Crystal; Symmetry; Case; Theory; Remark; Result
Sc2TiAs3; No. 139; (1 1 0) face, 10.6 Å slab; r2SCAN; -; calculated band gap 0.00 eV
Ag2ZnCl4; No. 82; -; PBEsol; -; "calculated widest gap near the Fermi level 2.087 eV; calculated gap between filled and empty levels 2.087 eV"
CaRu2P2; No. 139; neutral C interstitial, vs. pure elements, 25 atoms/cell; LDA; doubtful: it includes the strain energy of another functional's geometry; formation energy 1.86 eV
Ca3Zr3Te3S2O16; No. 1; middle pair; HSE06; -; "calculated widest gap near the Fermi level 2.910 eV; calculated gap between filled and empty levels 2.910 eV; interaction energy of the pair (negative for attraction) -0.130 eV"